Simulation summary

## second intermediate in the aqueous cleavage of the B-O bond of BF2-OSi(OH)3 (a cluster model of borosilicate glass) by HF with HCl, 3 further explicit waters, etchant at 1 mol/L, its parts already together, associative path; at this point: adduct
B3LYP-D4/C-PCM results
r(B–O_leaving): 1.531 Å

## indium phosphide (space group F-43m, No. 216), primary In recoil, bonded to 4 P, 144-atom cell at 0 K, kicked along [0.27 -0.77 1], 48° from pointing at a bonded neighbour, on a line that passes 1.0 Å from the In atom 4.0 Å ahead, one trajectory after a recoil of 15.7 eV
PBEsol on r2SCAN geometries results
remark: not checked against measurements
stored defect energy after relaxation: 4.84 eV

## ordered Hf₀.₅Zr₀.₅O₂ (space group Pc, No. 7), La-Ta pair (La_Zr–Ta_Hf), polar orthorhombic phase, Hf and Zr in alternate (001) planes, charge 0
r2SCAN results
Bader partial charge q on one oxygen atom lying 3.9 Å from the defect center: -1.33 e
Bader partial charge q on one oxygen atom lying 4.2 Å from the defect center: -1.33 e

## thermal ALD of Mo5Si3 on Si-terminated Mo5Si3(110) from MoI4, then SiHCl3, then H2, doses: 10 Pa for 2 s then 100 Pa for 10 s then 100 Pa for 10 s, with 5 s purges
a mean-field microkinetic model on optB88-vdW//rev-vdW-DF2 (worse than guessing on published processes) results
remark: this model missed its lab check; growth from the precursor alone may be false; some by-products' volatility is assumed; no growth of Mo5Si3; that may be false, as this functional puts deposition too far uphill
net Mo atom uptake per ALD cycle at 100 °C: 0.00 atoms/nm²
net Si atom uptake per ALD cycle at 100 °C: 0.00 atoms/nm²
net Mo atom uptake per ALD cycle at 200 °C: 0.00 atoms/nm²
net Si atom uptake per ALD cycle at 200 °C: 0.00 atoms/nm²
net Mo atom uptake per ALD cycle at 300 °C: 0.00 atoms/nm²
net Si atom uptake per ALD cycle at 300 °C: 0.00 atoms/nm²